r2SCAN run on amorphous In-Ga oxide (In:Ga = 1:2), In atom (bonded to 6 O; 3.90 Å from the defect) at an O vacancy (charge +2; the missing O was bonded to 2 Ga; nearest metals Ga at 1.9 Å, Ga at 2.7 Å, Ga at 2.8 Å, In at 2.8 Å and Ga at 3.1 Å) (remark: such values missed their lab check, which had only other elements; a learned potential made the glass) finished: ¹¹⁵In NMR quadrupolar coupling parameter C_Q = 160 MHz, η (EFG) = 0.17